r²SCAN gives PrKP4O12 (No. 4) a strongest infrared line wavenumber of 897 cm-1, an absolute infrared intensity of the most intense band of 1461 km/mol, a summed IR intensity ΣI_IR of 13318 km/mol and a highest polar longitudinal optical phonon frequency of 1328 cm-1.